DFT results

Crystal	Space group	Method	Result	lab value
monoclinic Be2CdRbF8	C2/m	r2SCAN shifted to the HSE06 gap	long-wavelength index of refraction 1.57; electronic dielectric constant 2.46; index of refraction at 589 nm 1.65; double refraction at long wavelengths 0.392; birefringence at 589 nm 0.571; lowest photon energy with direct absorption coefficient α_dir ≥ 1 μm⁻¹ 2.91 eV	-
tetragonal Bi5AuCa8	I-4	r2SCAN shifted to the HSE06 gap + SOC	long-wavelength index of refraction 3.88; electronic dielectric constant 15.0; index of refraction at 589 nm 3.73; double refraction at long wavelengths 0.202; birefringence at 589 nm 0.229; lowest photon energy with direct absorption coefficient α_dir ≥ 1 μm⁻¹ 0.71 eV	-
trigonal GaPbKF6	P312	r2SCAN shifted to the HSE06 gap	long-wavelength index of refraction 1.51; electronic dielectric constant 2.28; index of refraction at 589 nm 1.53; double refraction at long wavelengths 0.039; birefringence at 589 nm 0.040; V-number 46	-
Ba5CaTe6	C2/m	r2SCAN+rVV10 shifted to the HSE06 gap	long-wavelength index of refraction 2.35; electronic dielectric constant 5.52; index of refraction at 589 nm 2.56; double refraction at long wavelengths 0.002; birefringence at 589 nm 0.003; lowest photon energy with direct absorption coefficient α_dir ≥ 1 μm⁻¹ 2.71 eV	-
orthorhombic PbClF	Pnma	r2SCAN shifted to the HSE06 gap + SOC	long-wavelength index of refraction 2.08; electronic dielectric constant 4.34; index of refraction at 589 nm 2.15; double refraction at long wavelengths 0.032; birefringence at 589 nm 0.033; V-number 21	PbClF (P4/nmm): refractive index = 2.15 (single crystal, at 420 nm)
Rb4AgBr5	I4	r2SCAN+rVV10 shifted to the HSE06 gap	long-wavelength index of refraction 1.68; electronic dielectric constant 2.83; index of refraction at 589 nm 1.71; double refraction at long wavelengths 0.013; birefringence at 589 nm 0.013; V-number 33	-
orthorhombic AgCeRbS3	Cmcm	r2SCAN+rVV10 shifted to the HSE06 gap	long-wavelength index of refraction 2.47; electronic dielectric constant 6.08; index of refraction at 589 nm 3.02; double refraction at long wavelengths 0.345; birefringence at 589 nm 0.964; lowest photon energy with direct absorption coefficient α_dir ≥ 1 μm⁻¹ 2.11 eV	-
monoclinic Mg2Li2NaSbO6	C2/m	r2SCAN shifted to the HSE06 gap	long-wavelength index of refraction 1.73; electronic dielectric constant 2.99; index of refraction at 589 nm 1.75; double refraction at long wavelengths 0.036; birefringence at 589 nm 0.038; V-number 51	-